## AgHg2BS4 in Pmn21, Tl substituting for Hg, 1 in 8
r2SCAN+D4 results
cell spin magnetic moment: 0.926 Bohr magnetons
highest spin magnetic moment among all atomic sites: 0.170 Bohr magnetons

## monoclinic Cd₃S₂O in Cc
HSE results
formation energy per atom: -0.8 eV atom⁻¹

## hexagonal TiCoAl in P6₃/mmc, (101̄0)-oriented surface, t_film = 10.8 Å
vdW-DF2 results
work function: 3.2 eV

## orthorhombic ordered Al₀.₆Ga₀.₄P in Imm2
GGA-PBEsol results
bulk modulus K: 86 GPa